DFT results

tetragonal CuAl2 in I4/mcm, Co_Al, rich limits from the elemental reference phases or the onset of spontaneous vacancy formation, neglecting secondary compound phases by optB86b-vdW on r2SCAN geometries (remark: not checked against measurements) => Co impurity formation energy in the Cu-rich limit, referenced to bulk Co 0.54 eV, Co impurity formation energy in the Al-rich limit, referenced to bulk Co 0.78 eV
reaction Ru(CH2CHCHCH2)(PhEt)* → Ru(PhEt)* + CH2CHCHCH2* on Ru(0001) precovered with 10.1 H per nm², 1.59 nm² cell, PhEt: ethylbenzene by rev-vdW-DF2 (remark: the barrier may be far too high, as the path may not begin at the reactant's lowest pose; the search may have missed a lower arrangement of the layer; the saddle is mainly another motion than the bond's breaking) => r(Ru···C) of the scissile bond in the transition structure 2.98 angstrom, absolute value of the transition-state imaginary frequency, frozen slab 29 cm^-1, net Bader charge of the adsorbate at the transition state -0.11 e, zero-point energy contribution to the forward activation barrier -0.04 eV
OH-containing amorphous SiO2 (OH/Si molar ratio 1/6, cell composition Si36O75H6), reaction Si-O + H2O → Si-OH + H-O of one molecule with one Si-O bond, one representative site, d(Si–O) = 1.61 Å, ∠Si–O–Si = 171°, attacked Si bound to 4 O, leaving O to 2 Si by rev-vdW-DF2 on r2SCAN+rVV10 geometries (remark: the same calculation in r2SCAN+rVV10 missed its lab check on reaction energies; the glass is a bond-switching model) => ΔE_rxn (vs. free molecule + empty glass, negative = favourable) -0.06 eV
amorphous InGaZnO4 of low density (4.75 g/cm³), O atom (bonded to 1 Ga and 1 Zn; to 1 In, 1 Ga and 1 Zn without the defect; 1.48 Å from the defect) at interstitial H (charge +1; as a hydroxyl; nearest metals Zn at 2.5 Å, In at 2.6 Å, Ga at 2.6 Å, Zn at 2.6 Å and Zn at 2.8 Å) by DFT-r2SCAN (remark: not checked against measurements; a learned potential made the glass; includes a lasting rearrangement of the glass; without the cell's charged background, about 0.2 eV higher per unit of positive charge; with the core hole its sign may differ) => initial-state oxygen 1s core-electron binding energy minus its mean value in the film without defects -0.16 eV, initial-state ΔBE(O 1s) vs. the same atom without the defect -0.78 eV
IrO2 in P42/mnm, rutile-type structure, in tension along [100], other stresses relaxed by DFT-r2SCAN (remark: run without spin, though a magnetic state lies lower at the highest stress) => transverse strain perpendicular to the loading direction and to [010] at 1% tensile strain -0.1 %, transverse strain perpendicular to the loading direction and to [010] at 2.5% tensile strain -0.2 %, transverse strain perpendicular to the loading direction and to [010] at 5% tensile strain -0.3 %, transverse strain perpendicular to the loading direction and to [010] at 7.5% tensile strain -0.5 %, transverse strain perpendicular to the loading direction and to [010] at 10% tensile strain -0.7 %, transverse strain perpendicular to the loading direction and to [010] at 12.5% tensile strain -0.9 %
cubic CoSi2 in Fm-3m, W_Si by DFT-PBEsol (remark: not checked against measurements) => defect formation energy relative to the lowest-energy W site at the Co-rich limit where a native defect becomes spontaneous 0.06 eV, defect formation energy relative to the lowest-energy W site at the Si-rich limit where a native defect becomes spontaneous 0.49 eV, formation energy relative to the most stable W site, at the midpoint of the chemical potential range 0.28 eV
gas-phase electron-impact dissociative ionization e + Mo(O)HCl → MoOCl⁺ + H + 2e by r2SCAN-D4//ωB97X-D3(BJ) (remark: not checked against measurements) => thermodynamic threshold energy at 0 K 11.24 eV
beta-Si3N4 in P63/m, O on N's site, 2c (on the threefold axis) N site, charge -1, no free-carrier scattering, 1e20 defects/cm³ by PBEsol (partly with r2SCAN force constants) + T-matrix and Boltzmann transport (remark: the same calculation in r2SCAN missed its lab check on dopants that give free carriers; the defect's scattering is probably a little low; this method makes the pure crystal's conductivity far too high) => phonon thermal conductivity normal to the c-axis at 300 K 69.2 W m-1 K-1, lattice contribution to the thermal conductivity in the c direction at 300 K 138 W m-1 K-1
elementary step SiH2OH* + * → SiH2* + OH* on Mo(111) by harmonic transition-state theory on rev-vdW-DF2 (remark: this method missed its lab check on barriers) => log₁₀ of the forward rate constant kf (s⁻¹) at 200 °C 7.6, log₁₀ of the forward rate constant kf (s⁻¹) at 300 °C 8.7, log₁₀ of the forward rate constant kf (s⁻¹) at 400 °C 9.4, log10 of the reverse rate coefficient in s⁻¹ per surface site at 300 °C, for unit coverages of the reacting species 6.9
ZrO2 (polar orthorhombic, Pca2_1) co-doped with La on 12.5% and Ti on 6.25% of cation sites, with charge-compensating vacancies on 3.12% of the O sublattice, 0 GPa, Zr26La4Ti2O62 quasirandom supercell, single configuration, single domain, 1-axis on the long axis, 3-axis on the polarization vector as defined from cubic fluorite by DFT-r2SCAN (remark: not checked against measurements; the polar phase is strongly distorted; functionals disagree widely) => piezoelectric coefficient d33 2.9 pm/V, film piezoelectric modulus d33,f under substrate clamping, along c 2.12 pm/V
gas-phase dissociation SiF2(OtBu) → SiF(OtBu) + F by ωB97M-V//ωB97X-D3(BJ) (remark: not checked against measurements) => bond dissociation energy D_0 4.32 eV
amorphous In-Zn oxide (In:Zn = 1:5), Zn atom (neighbours O at 1.91, 2.00 and 2.03 Å; nearest metal Zn at 2.79 Å; 2.1 Å from the defect) at an O vacancy (charge +1; the missing O was bonded to 4 Zn; nearest metals Zn at 1.8 Å, Zn at 2.1 Å, Zn at 2.3 Å, Zn at 2.6 Å and Zn at 3.6 Å) by LAK on r2SCAN geometries (remark: a learned potential made the glass; it may ionize in a larger cell; this form is never the stable one in HSE06) => s contribution to the local spin moment in the PAW sphere 0.004 electrons, p-orbital spin population in the atom's PAW sphere 0.012 electrons, d component of the site-projected spin magnetisation (PAW sphere) 0.018 electrons